Simulation summary

HSE predicts that Pb4HgS3Se2 [I4mm] has a formation energy per atom of -0.46 eV per atom. DFT-LDA gives Tl2Cu6SeS3 [Cm] a formation energy per atom of -0.26 eV per atom. MACE-MPA-0 (machine-learned potential) predicts that In2BNP2 [Cm] has a formation energy per atom of -0.06 eV per atom. r²SCAN+rVV10 predicts that ZrAuIn [P63/mmc] has a formation energy per atom of -0.51 eV per atom. SevenNet-0 (machine-learned potential) gives Cu2ZnGeTe2S2 [Fmm2] a formation energy per atom of -0.30 eV per atom. HSE gives SrVNO2 [Ima2] a formation energy per atom of -2.20 eV per atom. r²SCAN predicts that Zn2Cd3S3Te2 [R3m] has a formation energy per atom of -0.68 eV per atom. r²SCAN gives Zn3NCl2I [Pm] a formation energy per atom of -0.77 eV per atom.